Simulation summary

Formula	Symmetry	Case	Theory	Result
RhNiZn2	Fm-3m	-	PBEsol	DOS within ~0.2 eV of E_F 0.349 states/eV per atom; average electron speed at the Fermi level 5.458 10⁵ m/s; orientationally averaged unscreened plasma frequency 5.284 eV; directionally averaged resistivity–mean free path product 12.76 10⁻¹⁶ Ω m²
ScO2	P-1	+1% uniaxial strain along [001]	r2SCAN	DOS within ~0.2 eV of E_F 0.314 states/eV per atom; strain-induced change in total energy 0.468 meV per atom; applied uniaxial stress (σ > 0 for tension) 1.385 GPa
Al3BN2Sb2	Cm	-	HSE03	DOS within ~0.2 eV of E_F 0.193 states/eV per atom
RuPdSi2	P4/mmm	-	PBEsol	DOS within ~0.2 eV of E_F 0.434 states/eV per atom; average electron speed at the Fermi level 5.253 10⁵ m/s; Hill shear modulus 57.78 GPa; E_VRH 159.3 GPa; elastic constant C11 322.4 GPa; elastic constant C12 157.7 GPa
RuIr5 intermetallic	Cmmm	(001) plane strained biaxially by +3%, remaining dimensions unchanged	r2SCAN	DOS within ~0.2 eV of E_F 0.921 states/eV per atom; strain-induced change in total energy 62.32 meV per atom; direction-averaged in-plane stress σ_ip (positive for tension) 21.79 GPa
PtZn3 intermetallic	Pmm2	-	LDA	DOS within ~0.2 eV of E_F 0.305 states/eV per atom; average electron speed at the Fermi level 8.802 10⁵ m/s; Hill shear modulus 67.32 GPa; E_VRH 180.6 GPa; Poisson's ratio (Hill) 0.341; polycrystalline longitudinal sound velocity 4.766 km/s
titanium cobalt silicide (TiCoSi)	P4/nmm	at 5 GPa	PBEsol	DOS within ~0.2 eV of E_F 0.813 states/eV per atom
Sc2HfGaC	P4/mmm	-	OFR2	DOS within ~0.2 eV of E_F 0.377 states/eV per atom
TiCu5	Cmmm	on the lattice of TiPt5	PBEsol	DOS within ~0.2 eV of E_F 0.890 states/eV per atom
indium gallium telluride (InGaTe)	P3m1	uniaxial strain ∥ [0001]: -1%	LDA	DOS within ~0.2 eV of E_F 0.317 states/eV per atom; average electron speed at the Fermi level 7.680 10⁵ m/s; strain-induced change in total energy 0.189 meV per atom; applied uniaxial stress (σ > 0 for tension) -0.243 GPa
iron tantalum fluoride (FeTaF6)	Fm-3m	uniaxial strain ∥ [001]: -1%	TM	DOS within ~0.2 eV of E_F 0.354 states/eV per atom; spin polarisation of the electronic states near the Fermi level -100 %; largest on-site spin moment 3.455 Bohr magnetons
PtRhCu2 intermetallic	Cmmm	lattice parameters set to PtAgCu2 values	LDA+SOC	DOS within ~0.2 eV of E_F 1.522 states/eV per atom; largest on-site spin moment 0.000 Bohr magnetons